{"compound": "CaNaO4V", "space_group": "Cmcm", "method": "HSE06 hybrid DFT", "ion-clamped dielectric constant": 2.97, "refr. index": 1.72, "birefringence": 0.092, "reflectivity below the band gap": 0.071, "electronic part of the polarisability (αel) [Å³ per formula unit]": 9.19}
{"compound": "CrGaO6Pt", "space_group": "P4_2nm", "system": "temperature: 300 K", "method": "r2SCAN meta-GGA", "third- to second-order force ratio F3/F2 in percent at classical thermal displacements": 13, "four-phonon scattering as a percentage of all scattering of heat-carrying phonons": 3, "off-diagonal contribution to lattice thermal conductivity in percent": 1}
{"compound": "AsO7Y3", "space_group": "Cmcm", "system": "n-type conduction", "method": "r²SCAN+SOC", "S at carrier concentration 1e+18 cm⁻³ and T = 600 K [uV/K]": -545, "S at carrier concentration 1e+19 cm⁻³ and T = 600 K [uV/K]": -349, "S at carrier concentration 1e+20 cm⁻³ and T = 600 K [uV/K]": -166, "S at carrier concentration 1e+21 cm⁻³ and T = 600 K [uV/K]": -52}
{"compound": "BST 50/50", "space_group": "I4mm", "method": "r2SCAN meta-GGA", "one-dimensional √⟨u²⟩ for Ba at 0 K [pm]": 3.3, "one-dimensional √⟨u²⟩ for Ba at room temperature [pm]": 6.6}
{"compound": "orthorhombic Ge5Y3", "method": "r2SCAN meta-GGA", "temperature coefficient of resistance (TCR) at room temperature [% per K]": 0.35, "resistivity ρ at T = 77 K [μΩ cm]": 23, "electrical resistivity ρ at room temperature of a 8 nm wire oriented along the most favourable of the three axes [μΩ cm]": 84, "current-weighted electron mean free path at room temperature [nm]": 3.1, "τ_Drude (300 K) [fs]": 5.7, "electron thermal conductivity ke at room temperature (WF law) [W/m-K]": 6.0}
{"compound": "CaFeSbO5", "space_group": "C2/c", "method": "HSE06 hybrid DFT", "ion-clamped dielectric constant": 3.70, "refr. index": 1.92, "birefringence": 0.105, "reflectivity below the band gap": 0.100, "electronic part of the polarisability (αel) [Å³ per formula unit]": 11.8}
{"compound": "Ag2CuMnO4", "space_group": "P2/m", "method": "r²SCAN+U", "energy above the convex hull [meV per atom]": 5, "mass density [g/cm^3]": 6.90}
{"compound": "ordered Mg0.5Hg0.5O", "space_group": "C2/c", "system": "holes", "method": "r²SCAN+SOC", "S at carrier concentration 1e+18 cm⁻³ and T = 600 K [uV/K]": 720, "S at carrier concentration 1e+19 cm⁻³ and T = 600 K [uV/K]": 522, "S at carrier concentration 1e+20 cm⁻³ and T = 600 K [uV/K]": 326, "S at carrier concentration 1e+21 cm⁻³ and T = 600 K [uV/K]": 148}
{"compound": "caesium silver indium chloride double perovskite", "space_group": "Fm-3m", "system": "holes", "method": "HSE06+SOC", "S at carrier concentration 1e+18 cm⁻³ and T = 600 K [uV/K]": 706, "S at carrier concentration 1e+19 cm⁻³ and T = 600 K [uV/K]": 507, "S at carrier concentration 1e+20 cm⁻³ and T = 600 K [uV/K]": 309, "S at carrier concentration 1e+21 cm⁻³ and T = 600 K [uV/K]": 113}
{"compound": "Ba2ClP", "space_group": "R-3m", "method": "r²SCAN+rVV10", "Ba RMS displacement per axis at 0 K [angstrom]": 0.041, "P RMS displacement per axis at 0 K [angstrom]": 0.057, "Cl RMS displacement per axis at 0 K [angstrom]": 0.067}
{"compound": "O5PW", "space_group": "Pna2_1", "method": "r²SCAN+U and HSE06", "highest polar LO phonon frequency [1/cm]": 1256}
{"compound": "P4RuSi4", "space_group": "P1", "method": "r2SCAN meta-GGA", "mean onsite force constant of the ruthenium atoms [N/m]": 300, "mean onsite force constant of the silicon atoms [N/m]": 229, "mean onsite force constant of the phosphorus atoms [N/m]": 236}
{"compound": "AuCuO4Y2", "space_group": "P-6m2", "method": "r2SCAN meta-GGA", "root mean square atomic displacement (O, ∥ c, 298 K) [angstrom]": 0.083, "rms thermal displacement of O atoms normal to the c axis at 298 K [angstrom]": 0.093}
{"compound": "ClHYb", "space_group": "P4/nmm", "system": "temperature: 300 K", "method": "r2SCAN meta-GGA", "heat-carrier mean free path (median) [nm]": 21, "median group velocity vg of the heat carriers [km s⁻¹]": 1.9, "median τ of heat-carrying phonons [ps]": 11}
{"compound": "As2Ba5O2", "space_group": "Ima2", "system": "holes", "method": "r²SCAN+SOC", "S at carrier concentration 1e+18 cm⁻³ and T = 600 K [uV/K]": 680, "S at carrier concentration 1e+19 cm⁻³ and T = 600 K [uV/K]": 481, "S at carrier concentration 1e+20 cm⁻³ and T = 600 K [uV/K]": 284, "S at carrier concentration 1e+21 cm⁻³ and T = 600 K [uV/K]": 95}
{"compound": "BaCu2GeSe4", "space_group": "P3_121", "method": "r²SCAN+rVV10", "remark": "without LO-TO splitting", "highest optical phonon frequency at Γ [1/cm]": 277}